Q: What does r2SCAN+rVV10 with HSE06 band edges give for Im-3m Ir3Ge7(100) on Fm-3m MgO(100) (remark: this method failed a lab check: a barrier's change between two metals on one substrate)?
A: The Ec − EF at the interface is 3.11 eV and the EF − Ev at the interface is 3.58 eV.

Q: What does HSE06 give for AlInP2(112) [zincblende (110)]/AgInS2(110), fit 2 (remark: not checked against measurements)?
A: The ΔEv (AlInP2 relative to AgInS2) is 0.28 eV and the ΔEc (AlInP2 relative to AgInS2) is 1.01 eV.

Q: What does r2SCAN+rVV10 with HSE06 band edges give for an AlB2-type YSi2(10-10)/SiC(110) (F-43m) Schottky contact (remark: this method failed a lab check: a barrier's change between two metals on one substrate)?
A: The Ec − EF at the interface is 0.55 eV and the EF − Ev at the interface is 1.67 eV.

Task: estimate the r2SCAN+rVV10 result for a WC(11-20)/rhombohedral Ga2O3(0001) stack (remark: this method failed a lab check: work of separation).
Answer: work of interfacial separation 2.05 J/m²

Q: What does r2SCAN+rVV10 give for a Dy2O2Te(101)/AgInO2(11-20) stack?
A: The work of interfacial separation is 1.30 J/m², the shortest film–substrate distance is 2.19 Å and the interfacial dipole shift is -1.67 eV.

Task: estimate the r2SCAN+rVV10 result for a Ba3V2O8(01-12)/Bi2OS2(001) stack.
Answer: work of interfacial separation 0.45 J/m², shortest film–substrate distance 2.67 Å and interfacial dipole shift -0.88 eV

Q: What does r2SCAN with HSE06 band edges give for crystalline Ta3MoN4 on amorphous HfSiO4 (remark: a learned potential made the glass; doubtful)?
A: The EF − Ev at the interface is 3.316 eV.

Task: estimate the r2SCAN+rVV10 result for a HfS2(0001)/Lu2SiO5(20-1) stack.
Answer: work of interfacial separation 0.65 J/m², shortest film–substrate distance 2.06 Å and interfacial dipole shift 0.70 eV

Q: What does r2SCAN+rVV10 with HSE06 band edges give for a ScAl3(111)/GaPO4(0001) Schottky contact (remark: this method failed a lab check: a barrier's change between two metals on one substrate)?
A: The Ec − EF at the interface is 1.63 eV and the EF − Ev at the interface is 5.09 eV.

Task: estimate the r2SCAN+rVV10 result for a SiO2(101) (P41212)/1L WS2 stack (remark: an idealized interface; this method failed its lab check).
Answer: frozen-ion A/C of the interface 4.5 m²/F and EOT increase with ions held fixed 1.6 Å

Task: estimate the HSE06 result for S in place of Si at the interface of NiSi(100) on Si(111) (1.3×10¹⁴ per cm²) (remark: the contact is strongly strained; an idealized interface; the same calculation in r2SCAN failed its lab check).
Answer: site energy w.r.t. the main interface site (substitutional, bulk-like Si) 1.80 eV, E_rel (substitutional, Si atomic layer 3, main interface site = 0) 0.71 eV, energy on the substitutional site in the first atomic layer of Si relative to the main interface site -0.01 eV and energy difference ΔE (Si site in the bulk-like region of NiSi minus main interfacial site) 1.09 eV

Q: What does HSE06 with spin–orbit coupling give for InAs0.75P0.25/In0.9375Al0.0625P, coherently strained to (110)-oriented In0.625Al0.375As?
A: The ΔEc (In0.9375Al0.0625P relative to InAs0.75P0.25) is 0.308 eV, the ΔEv (InAs0.75P0.25 relative to In0.9375Al0.0625P) is 0.454 eV, the calculated Eg(InAs0.75P0.25) is 0.594 eV and the calculated Eg(In0.9375Al0.0625P) is 1.356 eV.

Task: estimate the r2SCAN with HSE06 band edges result for the Al2O3–largely disordered LuZn interface, interfacial oxygen 2 nm⁻² (remark: a learned potential made the glass; doubtful).
Answer: EF − Ev at the interface 4.891 eV

Q: What does r2SCAN+rVV10 give for a Mg2NF(001)/tetragonal PbTiO3(210) stack?
A: The shortest film–substrate distance is 1.93 Å and the interfacial dipole shift is 0.13 eV.

Task: estimate the r²SCAN result for the interface between YCo3 and 4H-SiC(0001).
Answer: interfacial energy σ 1.30 J/m²

Task: estimate the r²SCAN result for an Al0.6Si0.4O1.03N0.44 gate dielectric on InP (remark: a learned potential made the glass; this method failed its lab check).
Answer: insulator mass density ρ 2.577 g/cc and gate dielectric optical permittivity ε_opt 2.729

Q: What does HSE06 give for oxygen replacing carbon at the interface of TiC(111) with 4H-SiC(0001) (3.05×10¹⁴ per cm²) (remark: the cell has a built-in field; a lone dopant may differ; an idealized interface; the same calculation in r2SCAN failed its lab check on Si and Ge)?
A: The electron injection barrier at the contact is 1.16 eV and the Schottky barrier height to p-type material, φBp is 1.98 eV.

Q: What does r²SCAN give for amorphous SiO2/largely crystalline HfO2 with an oxide layer whose cations are 75% Pm and 25% Sn (remark: a learned potential made the glass)?
A: The ΔVT is -0.425 V, the additional thickness is 2.654 Å and the energy difference ΔE per cation relative to the parent oxide crystal is -0.037 eV.

Q: What does r2SCAN+rVV10 with HSE06 band edges give for a PtSi(101)/KNiF3(110) Schottky contact (remark: this method failed a lab check: a barrier's change between two metals on one substrate)?
A: The Ec − EF at the interface is 2.64 eV and the EF − Ev at the interface is 3.60 eV.

Q: What does r2SCAN+rVV10 give for the AuIn2(111)/1L BiOI contact?
A: The unrelaxed W_sep is 0.313 J/m², the vertical separation dz at the interface is 3.144 Å, the work function Φ of the contact is 4.205 eV and the ΔE_vac on adding the sheet is 0.109 eV.

Q: What does HSE06 with spin–orbit coupling give for Hg0.5Mg0.5S/Zn0.75Cd0.25S0.8125Te0.1875, coherently strained to (110)-oriented GaAs?
A: The ΔEc (Zn0.75Cd0.25S0.8125Te0.1875 relative to Hg0.5Mg0.5S) is 0.568 eV, the ΔEv (Hg0.5Mg0.5S relative to Zn0.75Cd0.25S0.8125Te0.1875) is -0.506 eV, the calculated Eg(Hg0.5Mg0.5S) is 2.008 eV and the calculated Eg(Zn0.75Cd0.25S0.8125Te0.1875) is 2.070 eV.

Task: estimate the r2SCAN+rVV10 with HSE06 band edges result for Cs2TeCl6(100)/Bi2TeO6(010).
Answer: ΔEv (Cs2TeCl6 relative to Bi2TeO6) 0.10 eV and ΔEc (Cs2TeCl6 relative to Bi2TeO6) 0.32 eV

Task: estimate the r2SCAN with HSE06 band edges result for the interface between TiN and AlGaAs2(110) (remark: this method failed a lab check: a barrier's change between two contacts on one III–V crystal; this method failed a lab check: a barrier's change between two nitrides or other such compounds on Si or Ge).
Answer: Ec − EF at the interface 0.75 eV and EF − Ev at the interface 0.99 eV

Task: estimate the r²SCAN result for ScH2 on diamond(001).
Answer: interfacial energy σ 3.08 J/m²